{"compound": "S2Se4Zr3", "space_group": "C2/m, no. 12", "method": "vdW-DF", "remark": "doubtful: it includes the strain energy of another functional's geometry", "E_f [eV/atom]": -1.5}
{"compound": "CdMgSeTe", "space_group": "Cc, no. 9", "system": "(010) surface plane, slab thickness = 4.4 Å", "method": "DFT-HSE06", "mean nearest-neighbour distance [Å]": 2.586, "film thickness measured between the outermost atomic centers [Å]": 2.992, "minimum nearest-neighbour distance [Å]": 2.496}
{"compound": "As2CaGa2O7", "space_group": "R32, no. 155", "method": "DFT-PBEsol", "electron band mass [m_0]": 1.54}
{"compound": "Mg8SiSn3", "system": "(111)-oriented film, around 12 Å in thickness", "method": "DFT (LDA)", "calculated direct gap Eg,dir [eV]": 0.193}
{"compound": "Ge2SiSn3", "space_group": "Pmm2, no. 25", "system": "substitutional Al impurity at the Si site (Al_{Si}) (site 1 of 2), 1 of 4 replaced", "method": "DFT (LDA)", "density of states within about 0.4 eV of the Fermi energy [states/eV per atom]": 0.189}
{"compound": "Ga3PdPt4Sr2", "space_group": "P-4m2, no. 115", "system": "neutral Sr vacancy (V_{Sr}), supercell size: 30 atoms", "method": "DFT-HSE06", "density of states within about 0.4 eV of the Fermi energy [states/eV per atom]": 0.305}
{"compound": "Pd4Ti3", "space_group": "I4/mmm, no. 139", "method": "MS-PBEl", "density of states within about 0.2 eV of the Fermi energy [states/eV per atom]": 0.997}
{"compound": "A15 InNb3", "method": "DFT-HSE06", "density of states within about 0.4 eV of the Fermi energy [states/eV per atom]": 0.992}
{"compound": "GaZnZr4", "space_group": "I422, no. 97", "system": "neutral Zr interstitial (Zr_{i}), relative to the pure elements, supercell of 24 atoms", "method": "r2SCAN-L", "remark": "doubtful: it includes the strain energy of another functional's geometry", "formation enthalpy [eV]": 4.1}
{"compound": "Mg6PtRh", "space_group": "C2/m, no. 12", "system": "neutral Mg on the Rh site (Mg_{Rh}), supercell size: 32 atoms", "method": "DFT-HSE06", "density of states within about 0.4 eV of the Fermi energy [states/eV per atom]": 0.276}
{"compound": "Al4Ni5Zr", "space_group": "P4/mmm, no. 123", "method": "DFT (LDA)", "density of states within about 0.4 eV of the Fermi energy [states/eV per atom]": 0.560}
{"compound": "AgBeO4V", "space_group": "I-4, no. 82", "method": "PBEsol+DMFT", "largest local d moment surviving at long times in the paramagnet [μ_B]": 0.000, "highest instantaneous on-site magnetic moment of the d electrons [μ_B]": 1.473}
{"compound": "AlGa8Ni6", "space_group": "R-3, no. 148", "system": "substitutional Zn impurity at the Ga site (Zn_{Ga}) (6-fold site), 1 of 16 replaced", "method": "DFT (LDA)", "density of states within about 0.4 eV of the Fermi energy [states/eV per atom]": 0.296}
{"compound": "Cu6Ga5Sc3", "space_group": "C2/m, no. 12", "system": "neutral Cu vacancy (V_{Cu}) (next to 5 Cu, 4 Ga and 2 Sc), relative to the pure elements, supercell of 28 atoms", "method": "DFT-r2SCAN", "formation enthalpy [eV]": 1.1}
{"compound": "Ca3Ga3Ge2Rh", "space_group": "P-62m, no. 189", "method": "optB88-vdW", "density of states within about 0.2 eV of the Fermi energy [states/eV per atom]": 0.566}
{"compound": "Mg7In2Ga2", "space_group": "C2/m", "system": "(100) surface, 10.3 Å film", "method": "WC", "remark": "doubtful", "density of states within about 0.2 eV of the Fermi energy [states/eV per atom]": 0.411}